DFT results

Compound; Space group; Case; Functional; Remark; Result
IrRuY; Imma; +1.5% biaxial strain in the (001) plane; r2SCAN+SOC; -; atomic volume 17.9 Å^3/atom
Ba3La; Pm-3m; -; hybrid DFT (HSE06); -; atomic volume 56.8 Å^3/atom
Au₂GeSiSr₂; P4mm; -; PET-OMat-S (machine-learned potential); -; "G_VRH 21.10 GPa; Young's modulus (Voigt–Reuss–Hill average) 54.39 GPa; C11 72.90 GPa; C12 16.17 GPa; C13 36.55 GPa; C33 64.25 GPa"
AgAlNiTi; F4̄3m; -; BEEF-vdW; -; compression modulus 132 GPa
Bi₃In₄SbSn₄; P4̄3m; -; r2SCAN+rVV10+SOC; -; atomic volume 32.9 Å^3/atom
Ni2Cu3Al2; C2/m; -; DFT-PBEsol; -; atomic volume 11.6 Å^3/atom
C₆MoSi₅; P3m1; -; DFT (r2SCAN); without LO-TO splitting; highest optical phonon frequency at Γ 905 1/cm
C₂PSbY₄; P6̄m2; -; hybrid DFT (HSE06); -; lowest zone-center optical phonon frequency (negative if imaginary) 64.90 1/cm